mBEEF gives ordered Rb1.25K0.75S (space group Pm, monoclinic) a volume per atom of 34 A^3/atom.
MS-PBEl gives Cd2MgSTe2 (space group P3m1, trigonal) an enthalpy of formation of -0.6 eV atom⁻¹.
PBEsol gives Ba2C3CaN6 (space group C2/m, monoclinic) a harmonic mean of the directional hole effective masses of 1.014 m₀, a maximum zone-centre vibrational frequency of the computational cell of 2032 1/cm and an energy of mixing ΔE_mix (reference states: CaCN2 and BaCN2, both in space group R-3m) of 9.319 meV atom⁻¹.
PBEsol+DMFT gives MoTe4V (space group P-6m2, hexagonal) a largest paramagnetic-state d-shell local moment at long times of 0.776 μ_B, an instantaneous d-shell moment (maximum over sites) of 2.009 μ_B and a quasiparticle mass renormalisation of 1.741.